First-principles data

Calculations on the aqueous reaction H2O + Si(OH)3(Si(GeH3)(SiH3)2) → Si(OH)4 + SiH(GeH3)(SiH3)2 (undissociated molecules at 1 mol/L in pure water, no explicit solvent) with ωB97M-V/SMD//B3LYP-D4 (remark: checked against only a few measurements) yield a Gibbs energy of reaction at 25 °C of -115.3 kJ/mol and an electronic energy of reaction of -92.8 kJ/mol.
Calculations on the aqueous reaction HOCl + H16OSi10 (SMILES O[Si]12[SiH2][SiH]3[SiH2][SiH]([SiH2][SiH]([SiH2]3)[SiH2]1)[SiH2]2) → HCl + H16O2Si10 (SMILES O[Si]12O[SiH2][SiH]3[SiH2][SiH]([SiH2][SiH]([SiH2]3)[SiH2]1)[SiH2]2) (undissociated molecules at 1 mol/L in pure water, no explicit solvent) with ωB97M-V/C-PCM//B3LYP-D4 (remark: checked against only a few measurements) yield a Gibbs energy of reaction at 25 °C of -419.6 kJ/mol.